r²SCAN+SOC predicts that an Ir(Ru) center in RuNiCu in P3m1 (1-in-9 replacement) has a density of states within about 0.4 eV of the Fermi energy of 1.125 states/eV per atom.

HSE12 predicts that NdOs4P12 skutterudite has a density of states within about 0.4 eV of the Fermi energy of 0.233 states/eV per atom, a spin polarisation near the Fermi level of -3.98 % and a max. atomic spin moment m_s of 3.048 μB.

DFT (PBEsol) gives the (100) surface of ScTiN in Pnma (8.0 Å film) (remark: doubtful: the cells may differ in a second way, such as a distortion that only some of them made, so their differences needn't come from the stated change) a work function Φ of 3.28 eV.

DFT (r2SCAN) gives an As(Cr) center in A15 trichromium silicide (1-in-24 replacement) a substitutional energy of 2.28 eV.

HSEsol gives the (100) facet of Fr4RbBr5 in Immm (slab thickness = 5.1 Å) an E_vac − E_VBM of 6.24 eV.

PET-MAD-S 1.6 (machine-learned potential) gives In4Sn5 in C2/m (remark: doubtful: it relaxed to a cell whose proportions differ from the given one's by over 8%) a K_0 of 45 GPa.

SevenNet-l3i5 (machine-learned potential) predicts that the (010) surface of CuGeO3 in P21/c (6.8 Å film) has a γ_surf of 0.65 J/m^2.

LAK predicts that a Bi(Ge) center in ordered Mg2Si0.25Ge0.75 in Pm-3m (1-in-6 replacement) (remark: doubtful: it includes the strain energy of another functional's geometry) has a substitutional energy of 1.15 eV.

r²SCAN+SOC gives an Ag(Mg) center in MgLaCuGa in F-43m (1-in-8 replacement) a density of states within about 0.4 eV of the Fermi energy of 0.393 states/eV per atom.

HSEsol predicts that an atomically thin sheet of SiS (silicon(II) sulfide) has an E_vac − E_VBM of 5.53 eV.

DFT (PBEsol) predicts that the (001) facet of Rh2B in Pnnm (slab thickness = 7.9 Å) has a work function Φ of 5.15 eV.

HSE03 predicts that the (010) facet of SrTlO2Br in P2_1/m (slab thickness = 8.7 Å) has a computed E_g^dir of 3.254 eV.

HSE06+D3(BJ) predicts that a neutral Ti vacancy (site 2 of 2) in NbTi2Mo2S10 in Cm (30-atom cell, from the pure elements) (remark: doubtful: it includes the strain energy of another functional's geometry) has a formation enthalpy of 6.34 eV.

vdW-DF2 predicts that a neutral Mg vacancy (14-fold site) in Mg3Sc4Al in P4/mmm (32-atom cell) has a density of states within about 0.4 eV of the Fermi energy of 1.083 states/eV per atom.

hybrid DFT (HSE06) predicts that the (10-10) facet of BaTlSb in P6_3mc (slab thickness = 16.7 Å) (remark: doubtful: it includes the strain energy of another functional's geometry) has a γ_surf of 0.64 J/m^2.

N12 gives a neutral Sb interstitial in Co2Sb3 in R-3c (30-atom cell, Co-rich) (remark: doubtful: it includes the strain energy of another functional's geometry) a formation enthalpy of 1.92 eV.

DFT (r2SCAN) gives the (110) facet of IrRhAl2 in Fm-3m (slab thickness = 8.4 Å) a work function Φ of 5.03 eV.

hybrid DFT (HSE06) gives the (11-20) facet of ordered Sc0.4In0.6N in R3m (slab thickness = 7.0 Å) a γ_surf of 1.53 J/m^2.

hybrid DFT (HSE06) predicts that Li2PbMnCl6 in R-3 has a magnetic moment per atom of 0.50 μB per atom.

DFT (r2SCAN) gives a sheet of WO2Cl2 in Cc (2 layers) an E_vac − E_VBM of 8.37 eV.

GW (G0W0@r²SCAN) predicts that the (101) facet of CaBi2F8 in I4/mmm (slab thickness = 10.0 Å) has a computed E_g^dir of 7.735 eV.

DFT (r2SCAN) predicts that the (010) facet of YPtAl in Pnma (slab thickness = 6.6 Å) has a work function Φ of 3.95 eV.

hybrid DFT (HSE06) predicts that Mg5Pd6Sn in P2/m has a density of states within about 0.4 eV of the Fermi energy of 0.313 states/eV per atom.

DFT (r2SCAN) predicts that an In(Sb) center in SbTe5 in P2/m (1-in-4 replacement) has a unit-cell parameter a of 5.754 Å, a cell parameter along the b axis of 4.272 Å, a lattice constant c of 8.138 Å, a mean dopant-site bond length (CN = 6) of 3.059 Å and a ΔV_atom/V_atom of -0.746 %.